Simulation summary

| compound | system | functional | remark | O K-edge absorption onset shift relative to the same atom without the defect [eV] | shift of the intensity-weighted mean energy of the O K-edge absorption vs. the same atom with the defect absent [eV] |
|---|---|---|---|---|---|
| non-crystalline InGaZnO4 | O atom (neighbours In at 2.11 Å (which has 5 O), In at 2.12 Å (5 O), In at 2.13 Å (5 O); 2.81 Å from the defect) at an O vacancy (charge 0; the missing O was bonded to 1 In, 1 Ga and 1 Zn; nearest metals Ga at 1.7 Å, Zn at 1.8 Å, In at 2.4 Å, Zn at 3.2 Å and In at 3.4 Å) | r2SCAN with a full core hole | such values missed their lab check; a learned potential made the glass | 0.02 | 0.03 |